First-principles data

When Mo incorporated on the Al sublattice (Mo$_{\mathrm{Al}}$) in Al1 N1 (defect density 1e20 cm-3, +1 charge state, 2 unpaired spins, electron-phonon scattering not included) is calculated with r2SCAN + T-matrix and Boltzmann transport (remark: this method missed its lab check on dopants that give free carriers; the defect's scattering is probably a little low; leaves out scattering by the defect's spin or reorientation), the mean phonon-defect scattering rate from the force-constant change alone (2 THz) is 0.52 ns⁻¹, the mean phonon-defect scattering rate from the force-constant change alone (3 THz) is 3.6 ns⁻¹, the mean phonon-defect scattering rate from the force-constant change alone (4 THz) is 24 ns⁻¹, the mean phonon-defect scattering rate from the force-constant change alone (6 THz) is 71 ns⁻¹, the mean phonon-defect scattering rate from the force-constant change alone (8 THz) is 69 ns⁻¹ and the mean phonon-defect scattering rate from the force-constant change alone (12 THz) is 41 ns⁻¹. When an O atom (bonded to 2 In and 2 Ga at 1.88 to 2.63 Å) in amorphous-phase InGaZnO$_4$ (undefected host, quenched structure no. 7) is calculated with LAK on r2SCAN geometries (remark: such values missed their lab check; a learned potential made the glass), the quadrupole coupling C_Q of ¹⁷O is -2.82 MHz. We ran r2SCAN+rVV10//rev-vdW-DF2 on NH$_2$ adlayer on Si-terminated C54-TiSi$_2$(111) (lateral cell area: 1.36 nm²) (remark: not checked against measurements; the surface itself rearranges; may be far too high, as forms that rebuild the surface were set aside) and found that its mean formation energy per adsorbate (11.7 per nm², against NH3(g) and H2(g)) is -0.51 eV, its mean formation energy per adsorbate (13.2 per nm², against NH3(g) and H2(g)) is -0.45 eV and its mean formation energy per adsorbate (15.4 per nm², against NH3(g) and H2(g)) is -0.27 eV. We ran RPBE on interstitial N in Co (P63/mmc) (ferromagnetic, most stable site, N next to 6 Co) and found that its Bader charge of N is -1.13 e, its Bader volume of N is 7.3 Å³, its magnetic moment of N is 0.02 μB and its change in total magnetic moment from the perfect crystal is -2.0 μB. We ran detailed balance with unit sticking on rev-vdW-DF2 on C$_2$H$_4$ on the (321) surface of molybdenum (remark: this method missed its lab check on binding energies) and found that its log10 of the desorption rate constant in s⁻¹ (200 °C) is -2.4, its log10 of the desorption rate constant in s⁻¹ (300 °C) is 1.0 and its log10 of the desorption rate constant in s⁻¹ (400 °C) is 3.4. We ran r2SCAN on RuAl (Pm-3m) (in tension along [110], other stresses relaxed) (remark: run without spin, though a magnetic state lies lower at the highest stress; past the first instability in r2SCAN) and found that its transverse strain (along [001], at 32.5% tensile strain) is -4.2 %. When wurtzite Al0.67Sc0.33N with P on 2.08% of the anion sites (stress-free, one quasi-random Al32Sc16PN47 cell, single domain) is calculated with LDA (remark: not checked against measurements), the elastic constant C11 is 304 GPa, the elastic constant C12 is 158 GPa, the elastic constant C13 is 135 GPa, the elastic constant C33 is 195 GPa and the elastic constant C44 is 98 GPa. We ran ωB97M-V//ωB97X-D3(BJ) on the electron-impact fragmentation of Si$_2$H$_5$Cl gas into the cation Si$_2$H$_5$⁺ and the atomic anion Cl⁻ (parent molecule: chlorodisilane) (remark: not checked against measurements) and found that its thermochemical threshold energy at 0 K is 8.49 eV.